When Sc4AsTeSe3 (Cm, No. 8) is calculated with DFT-r2SCAN, the volume is 23.5 Å³/atom. We ran DFT-PBEsol on a (10-10)-oriented surface of RuNb2 (P-3m1, No. 164) (11.7 Å thick) and found that its density of states within about 0.2 eV of the Fermi level is 0.873 states/eV per atom. We ran vdW-DF3-opt2 on Pt4Ti3Si4 (C2/m, No. 12) and found that its density of states within about 0.4 eV of the Fermi level is 0.551 states/eV per atom. We ran DFT-HSE06 on a (11-20)-oriented surface of Cu4ScP2 (R-3m, No. 166) (3.9 Å thick) (remark: doubtful: it includes the strain energy of another functional's geometry) and found that its surface energy is 1.01 J/m2. We ran DFT-HSE06 on a (101)-oriented surface of Al3NiCo2 (P4/mmm, No. 123) (10.7 Å thick) and found that its density of states within about 0.2 eV of the Fermi level is 0.342 states/eV per atom. When zinc substituting for gallium (Zn_Ga) (8-fold site) in Ga3PdPt4Sr2 (P-4m2, No. 115) (site fraction 1/12) is calculated with r²SCAN+SOC, the density of states within about 0.4 eV of the Fermi level is 0.384 states/eV per atom. When the (11-20) surface of Ti2Co2NiSi4 (P-3m1) (5.7 Å film) is calculated with DFT-PBEsol, the density of states within about 0.2 eV of the Fermi level is 0.626 states/eV per atom. We ran r²SCAN+D3(BJ)-ATM on a neutral molybdenum vacancy (V_Mo) (site 2 of 4) in Mo7W5 (P2/m, No. 10) (24-atom supercell, W-rich conditions) and found that its formation energy is 3.51 eV. We ran DFT-PBEsol on PdPt2Se6 (P-31m, No. 162) (remark: doubtful: it includes the strain energy of another functional's geometry) and found that its formation energy is -0.38 eV/atom. When a neutral La vacancy (site 3 of 3) in La4Sb3O4 (C2) (33-atom cell) is calculated with DFT-PBEsol, the mean outward shift of the defect site's first shell of neighbours is 0.371 Å and the largest shift of a host atom is 1.595 Å. We ran DFT-PBEsol on the (110) surface of Ni5Cu (P4/mmm) (6.9 Å film) and found that its work function is 4.97 eV. When a neutral tantalum antisite on the vanadium site (Ta_V) in NiV3Ta2 (R-3m, No. 166) (24-atom simulation cell) is calculated with HISS, the density of states within about 0.4 eV of the Fermi level is 0.741 states/eV per atom. We ran DFT-r2SCAN on a (10-10)-oriented surface of CrV2B6 (P6/mmm, No. 191) (4.4 Å thick) and found that its density of states within about 0.2 eV of the Fermi level is 0.400 states/eV per atom, its spin polarisation near the Fermi level is 11.77 % and its largest spin moment on one atom is 0.968 μB. We ran DFT-PBEsol on Sn3Au3Sr (Pmmn, No. 59) (remark: without LO-TO splitting) and found that its highest zone-center phonon is 146 cm-1. We ran mBEEF on Pt (Fm-3m) and found that its density of states within about 0.4 eV of the Fermi level is 1.417 states/eV per atom. We ran HISS on Na5InS4 (P21/m) and found that its computed smallest direct gap is 3.573 eV. When Sc4Zn6SiGe (Fmm2) is calculated with DFT-HSE06 (remark: doubtful: the cell and its end members may not have kept one structure), the energy of mixing from Sc2Zn3Si and Sc2Zn3Ge in the Fmmm structure is 0.057 meV/atom. We ran HISS on the (100) surface of RhCu5 (Cmmm) (5.5 Å film) and found that its density of states within about 0.2 eV of the Fermi level is 0.303 states/eV per atom. We ran DFT-r2SCAN on a neutral sulfur vacancy (V_S) (5-fold site) in AgY3Ca3S8 (R-3m, No. 166) (30-atom simulation cell) and found that its mean outward shift of the defect site's first shell of neighbours is -0.221 Å and its largest shift of a host atom is 1.374 Å. When a (10-10)-oriented surface of PbZnYb (P63mc, No. 186) (16.3 Å thick) is calculated with GAM, the density of states within about 0.2 eV of the Fermi level is 0.469 states/eV per atom. When BiIn2Au6Sb3 (Pm, No. 6) is calculated with PET-OMat-S (machine-learned potential), the volume is 24.4 Å³/atom. We ran r²SCAN+SOC on Pb12Mg3Te2S10Se3 (Cm, No. 8) (dopant pair: middle) (remark: doubtful: it includes the strain energy of another functional's geometry) and found that its interaction energy of the pair (negative for attraction) is -0.064 eV. When CoPSe (Pca21, No. 29) is calculated with TM (remark: doubtful: it includes the strain energy of another functional's geometry), the formation energy is -0.50 eV/atom. We ran SCAN+rVV10 on a neutral phosphorus vacancy (V_P) (site 4 of 7) in Al6BP7 (R3m, No. 160) (56-atom simulation cell) (remark: doubtful) and found that its net spin moment of the cell is 1 μB. We ran DFT-PBEsol on a (100)-oriented surface of In2Pd3Sb (Cmcm, No. 63) (12.2 Å thick) and found that its work function is 4.40 eV. When a (11-20)-oriented surface of GaCuSr2 (R3m, No. 160) (6.5 Å thick) is calculated with DFT-r2SCAN, the density of states within about 0.2 eV of the Fermi level is 0.859 states/eV per atom. We ran DFT-HSE06 on the (001) surface of PdNi2B (Cmcm) (6.6 Å film) and found that its computed band gap is 0.00 eV. We ran HSE06+D3(BJ) on a neutral Sn-on-S antisite (site 8 of 8) in Hf2TiSnS8 (P3m1) (36-atom cell) (remark: doubtful: the moment doesn't fit the electron count, so bands are partly filled on this k-mesh) and found that its computed widest gap near the Fermi level is 0.667 eV, its computed gap between filled and empty levels is 0.000 eV, its net spin moment of the cell is 1 μB and its largest spin moment on one atom is 0.139 μB. When a neutral native gallium interstitial (Ga_i) in Ga4Cu3IrSr2 (P-4m2, No. 115) (30-atom cell, μi = μi(pure element)) is calculated with DFT-r2SCAN, the formation energy is 1.19 eV. We ran DFT-PBEsol on Ga2In2B4As5P3 (P1, No. 1) and found that its energy of mixing from InGaB2As4 and InGaB2P4 in the Cm structure is -0.915 meV/atom. When an ultrathin sheet of PbGeI4 (C2/m, No. 12) (thickness 1 layer) is calculated with DFT-HSE06, the electron affinity is 3.64 eV. When an ultrathin sheet of ScBr3 is calculated with DFT-r2SCAN, the lattice constant a is 6.743 Å and the height between the outermost atoms is 3.052 Å.